Computed values

At the optB88-vdW//rev-vdW-DF2 level, CH2CH(CH2)N* → CH2CHCH2* + N* on the Al-terminated NiAl(100) surface (remark: the same calculation in rev-vdW-DF2 missed its lab check) shows an activation barrier relative to the adsorbed reactant of 1.08 eV.
According to rev-vdW-DF2, the reaction Mo(PhMe)2* → Mo(PhMe)* + PhMe* on Mo(110) precovered with 9.1 NH per nm² (1.75 nm² of surface per periodic cell) (remark: this method missed its lab check on clean surfaces' barriers; the layer has a lower arrangement that the search missed; the path may rise further; only an estimate, as no saddle converged) has an activation barrier relative to the adsorbed reactant of 0.68 eV.
At the rev-vdW-DF2 level, the reaction Rh(CH2CHCHCH2)(Cp)* → Rh(CH2CHCHCH2)* + (Cp)* on Rh(211) precovered with 7.9 NH per nm² (1.78 nm² cell) (remark: this method missed its lab check on clean surfaces' barriers) shows an activation barrier relative to the adsorbed reactant of 0.48 eV and a transition-state energy relative to the gas-phase reactant of -0.48 eV.
According to optB88-vdW//rev-vdW-DF2, the reaction Al(acac)(CH3)* → Al(acac)* + CH3* on Al/Ru-terminated RuAl(110) (acac: acetylacetonate) (remark: the same calculation in rev-vdW-DF2 missed its lab check; the top lies below the separated reactants or products) has an activation barrier relative to the adsorbed reactant of 0.40 eV.
According to optB88-vdW//rev-vdW-DF2, the reaction Ru(EtCp)2* → Ru(EtCp)* + (EtCp)* on Ru(10-15) precovered with 5.9 NH per nm² (1.69 nm² of surface per periodic cell) (remark: the same calculation in rev-vdW-DF2 missed its lab check on clean surfaces' barriers; the layer rearranges into a higher form than its reference, and a lower one may exist; an adsorbate's ring lies on the surface, and has nearly left its metal; an adsorbed state may be short-lived; the barrier may be too high, as the path starts above the reactants' lowest state; the search may have missed a lower arrangement of the layer) has an activation barrier relative to the adsorbed reactant of 0.35 eV.
At the r2SCAN+rVV10//rev-vdW-DF2 level, the reaction SiOCH3* → CH3O* + Si* on Si-terminated ZrSi2(021) (axes c < a < b) (remark: the same calculation in rev-vdW-DF2 missed its lab check) shows an activation barrier relative to the adsorbed reactant of 1.28 eV.
At the r2SCAN+rVV10//rev-vdW-DF2 level, loss of one CH3CH(CH3)O ligand from adsorbed Ti(CH3CH(CH3)O)4 to give adsorbed Ti(CH3CH(CH3)O)3 and adsorbed CH3CH(CH3)O on Si-terminated TiSi2(111) in the C54 structure, carrying 13.2 H per nm² (1.82 nm² of surface per periodic cell) (remark: the same calculation in rev-vdW-DF2 missed its lab check on clean surfaces' barriers; the surface itself rearranges; the layer has a lower arrangement that the search missed; the saddle has no imaginary mode on a rigid slab; the search may have missed a lower arrangement of the layer; may include a further rebuilding of the surface) shows an activation barrier relative to the adsorbed reactant of 1.45 eV.
At the r2SCAN+rVV10//rev-vdW-DF2 level, the reaction Al(CH3)2Cl* → Al(CH3)Cl* + CH3* on Al-terminated θ-CuAl2(001) precovered with 3.8 (Cp) per nm² (1.83 nm² of surface per periodic cell) (remark: the same calculation in rev-vdW-DF2 missed its lab check on clean surfaces' barriers; the surface itself rearranges; an adsorbed state may be short-lived; the barrier may be far too high, as the path may not begin at the reactant's lowest pose; the layer rearranges into a higher form than its reference, and a lower one may exist; the search may have missed a lower arrangement of the layer) shows an activation barrier relative to the adsorbed reactant of 1.65 eV.